Computed values

crystal	space group	theory	result
BaIn6Ir4	I-42m, No. 121	r2SCAN	In 5p orbital occupancy per atom 1.9; mean energy of the filled indium 5p states measured from the Fermi level -2.98 eV
AcCH	C2/m, No. 12	r2SCAN	Ac 6d orbital occupancy per atom 1.8; mean energy of the filled actinium 6d states measured from the Fermi level -3.28 eV; Ac 5f orbital occupancy per atom 0.3; mean energy of the filled actinium 5f states measured from the Fermi level -3.56 eV; C 2p orbital occupancy per atom 3.0; mean energy of the filled carbon 2p states measured from the Fermi level -4.60 eV
BaGe3	I4/mmm	r2SCAN	Ba 5p orbital occupancy per atom 5.9; mean energy of the filled barium 5p states measured from the Fermi level -13.81 eV; Ge 4s orbital occupancy per atom 1.6; mean energy of the filled germanium 4s states measured from the Fermi level -7.90 eV; Ge 4p orbital occupancy per atom 2.9; mean energy of the filled germanium 4p states measured from the Fermi level -2.91 eV
AcOsRuSi2	I-4m2, No. 119	r2SCAN	Os 5d orbital occupancy per atom 7.2; mean energy of the filled osmium 5d states measured from the Fermi level -2.64 eV; Si 3p orbital occupancy per atom 2.7; mean energy of the filled silicon 3p states measured from the Fermi level -3.53 eV
N2OTaY	Pnma, No. 62	r2SCAN	Y 4d orbital occupancy per atom 1.3; normalized first moment of the occupied Y 4d projected density of states about the VBM -3.25 eV; Ta 5d orbital occupancy per atom 2.5; normalized first moment of the occupied Ta 5d projected density of states about the VBM -4.10 eV; O 2p orbital occupancy per atom 4.9; normalized first moment of the occupied O 2p projected density of states about the VBM -4.76 eV
Fe6La12Sb	Im-3, No. 204	r2SCAN	Sb 5s orbital occupancy per atom 1.6; mean energy of the filled antimony 5s states measured from the Fermi level -9.40 eV; Sb 5p orbital occupancy per atom 3.8; mean energy of the filled antimony 5p states measured from the Fermi level -2.70 eV
F2Mg2O3Se	Pnma, No. 62	r2SCAN	Se 4p orbital occupancy per atom 2.1; normalized first moment of the occupied Se 4p projected density of states about the VBM -4.41 eV; O 2p orbital occupancy per atom 5.1; normalized first moment of the occupied O 2p projected density of states about the VBM -2.32 eV; F 2p orbital occupancy per atom 5.8; normalized first moment of the occupied F 2p projected density of states about the VBM -3.49 eV
Y3Fe7Cu2	R-3m	r2SCAN	Y 4d orbital occupancy per atom 2.4; mean energy of the filled yttrium 4d states measured from the Fermi level -2.07 eV; Fe 3d orbital occupancy per atom 6.7; mean energy of the filled iron 3d states measured from the Fermi level -2.37 eV; Cu 3d orbital occupancy per atom 9.7; mean energy of the filled copper 3d states measured from the Fermi level -3.42 eV